rhombohedral Cd1 Pb4 S1 Te4 [R-3m], uniaxial [1-100] strain of +2% by PBEsol (remark: without LO-TO splitting) -> maximum zone-center phonon frequency (no LO-TO splitting) 184 cm⁻¹
rhombohedral La1 O3 Sb1 [R3m] by PBEsol -> average electron effective mass 0.79 m₀
tetragonal C1 Mo2 Si2 Sr1 [P4/mmm] by vdW-DF-cx -> calculated energy band gap 0.00 eV
trigonal Cs3 Mo1 Na1 O8 W1 [P3m1], under biaxial strain of +1% in the (0001) plane, other dimensions fixed by r2SCAN+D3(BJ)-ATM -> calculated minimum direct band gap 5.125 eV
BiGaSeO6 [P312], on the lattice of BiGaTeO6 by r2SCAN+D3(BJ) -> lowest Γ-point phonon frequency excluding acoustic modes (imaginary reported as negative) 60.45 cm⁻¹, direction-averaged optical dielectric constant 5.223, zero-frequency electronic refractive index (directional average) 2.285, optical birefringence (extraordinary minus ordinary) 0.015
trigonal As2 Cr1 Ti1 [P-3m1] by HSE06 -> mean density of states in a window of roughly ±0.4 eV centred on E<sub>F</sub> 0.402 states/eV per atom, maximum spin magnetic moment on a single atom 3.336 μ_B
tetragonal Ge1 Hf1 Se4 [I4<sub>1</sub>/a] by HSE06 -> calculated energy band gap 0.00 eV
monoclinic Ca2 Cl3 O2 [C2/m] by HSE06 -> bulk modulus B<sub>0</sub> 19 GPa
orthorhombic Nb3 Ni2 Ta1 [Amm2], (100) biaxial strain, ε = -0.8% by vdW-DF2 -> calculated energy band gap 0.00 eV
cubic O12 Pb1 Sr4 Zr3 [Im-3m] by PBEsol -> Voigt–Reuss–Hill shear modulus 84.03 GPa, Hill-averaged Young's modulus 213.6 GPa, c<sub>11</sub> 311.6 GPa, c<sub>12</sub> 77.21 GPa, c<sub>44</sub> 67.09 GPa
ramsdellite TiO2 [Pnma] by PBEsol (remark: doubtful: two programs disagree under PBEsol) -> static k value 63.7; vs lab value: TiO2 (phase not stated): static permittivity = 85 (at 10 GHz)
TaTi2C [P63/mmc] by r2SCAN -> cell volume per atom 14.3 Å³ per atom